r2SCAN gives Ni3Hf8Ge (P422) a formation energy from the elements of -0.39 eV atom⁻¹.
optPBE-vdW gives a nanosheet of Ta2HfTe6 (C2/m) (1L nanosheet) a formation energy from the elements of -0.38 eV atom⁻¹.